First-principles data

scalar-relativistic Hartree-Fock run on free pair of neutral carbon and lead atoms, lowest state found, referenced to the free atoms (remark: not checked against measurements; lacks spin-orbit coupling, which matters here) finished: two-body interaction energy at 0.8 Å separation = 161.8 eV, two-body interaction energy at 0.9 Å separation = 100.8 eV, two-body interaction energy at 1 Å separation = 64.16 eV, two-body interaction energy at 1.1 Å separation = 41.30 eV, two-body interaction energy at 1.2 Å separation = 26.68 eV, two-body interaction energy at 1.3 Å separation = 17.22 eV
PBEsol ΔSCF on r2SCAN+rVV10 geometries run on silanol-terminated SiO2 (α-cristobalite, (101) face) with 4.9 single ≡Si–OH sites per nm², F atom (bonded to Nb) of intact adsorbed NbF5, 0.61 nm⁻² coverage (remark: not checked against measurements) finished: F 1s XPS chemical shift with respect to the F atom of gas-phase NbF5 that is bound to Nb and lies 1.84 Å from its non-hydrogen neighbour = -1.09 eV
transition-state theory on r2SCAN+rVV10 run on amorphous HfSiO4, one Ar atom, at one cell's bottleneck, in a ring of 2 Hf, 6 Si and 8 O atoms, centred 1.48 Å from the nearest atom of the undisturbed glass, closest contact Ar to O 2.48 Å (remark: not checked against measurements; a learned potential made the glass; bonds of the glass change; uncertain by an order of magnitude or more; a real film may be far more permeable) finished: log₁₀ gas permeability in mol·m/(m²·s·Pa), that cell, dilute limit, 25 °C = -37.1, log₁₀ gas permeability in mol·m/(m²·s·Pa), that cell, dilute limit, 200 °C = -28.5, log₁₀ gas permeability in mol·m/(m²·s·Pa), that cell, dilute limit, 400 °C = -24.2, log₁₀ gas permeability in mol·m/(m²·s·Pa), that cell, dilute limit, 900 °C = -19.7
r2SCAN+rVV10 on rescaled rev-vdW-DF2 geometries run on Br in place of one Si atom 2.7 Å below the Si-terminated hexagonal MoSi2(10-11) surface (remark: the same calculation in rev-vdW-DF2 missed its lab check on pure metals; metastable, as a structure with a displaced host atom lies lower) finished: substitutional formation energy E_f (μ_Br from gaseous HBr minus 1/2 H2, μ_Si from bulk solid Si) = 3.91 eV, E_seg (vs. equivalent site 4.5 Å deep, negative when this site is preferred) = -0.66 eV